First-principles data

Task: estimate the r²SCAN result for CdSiP2 (space group I-42d).
Answer: isotropic shear modulus 42.5 GPa, isotropic Young's modulus 109 GPa, isotropic Poisson's ratio 0.281, elastic constant C11 127 GPa, elastic constant C12 58.6 GPa and elastic constant C13 66.9 GPa

Q: What does r2SCAN0 give for monoclinic BeAlSiO₄(OH) (space group P2₁/c, no. 14)?
A: The isotropic shear modulus is 106 GPa, the isotropic Young's modulus is 262 GPa, the isotropic Poisson's ratio is 0.237, the elastic constant C11 is 312 GPa, the elastic constant C12 is 90.5 GPa and the elastic constant C13 is 110 GPa.

Task: estimate the vdW-DF-cx result for hexagonal W₅B₂₁ (space group P6₃/m, no. 176).
Answer: lattice constant a 8.991 Å and lattice constant c 6.340 Å

Task: estimate the revPBE+D3 result for cubic double perovskite barium zinc tungstate.
Answer: energy of formation -2.43 eV per atom